[r2SCAN+rVV10] bare Pd(111), surface Pd atom (bonded to H and 9 Pd; level with the adsorbate-free surface's top heavy atom; one of 3 alike) beside the adsorbed product of the step N2H4 → NHNH2* + H* (N2H4 dissociates at a bond to H), coverage 0.95 per nm² (remark: the product may have lower forms): bond distance R(Pd–H) = 1.80 angstrom, smallest bond length d(Pd–Pd) = 2.73 angstrom, max. Pd-Pd bond distance = 2.81 angstrom